Task: estimate the r2SCAN result for a (11-20) slab of K4HgP2 in No. 166 (14.0 Å thick).
Answer: average distance from each atom to its closest neighbor 2.864 Å, distance between the top and bottom atomic planes of the slab 11.33 Å and smallest interatomic separation 2.392 Å

Task: estimate the r2SCAN+rVV10 result for a sheet of MnAs2F12 in P-1 (2 layers).
Answer: average distance from each atom to its closest neighbor 1.764 Å, z_max − z_min of the atomic positions 14.92 Å and average layer-to-layer distance 7.983 Å

Task: estimate the r2SCAN result for a (010) slab of TaMoN in No. 8 (7.3 Å thick).
Answer: average distance from each atom to its closest neighbor 2.067 Å, distance between the top and bottom atomic planes of the slab 5.992 Å and smallest interatomic separation 1.967 Å

Task: estimate the r2SCAN result for a (10-10) slab of Y3IrNi2Al3 in No. 189 (6.0 Å thick).
Answer: average distance from each atom to its closest neighbor 2.616 Å, distance between the top and bottom atomic planes of the slab 4.818 Å and smallest interatomic separation 2.515 Å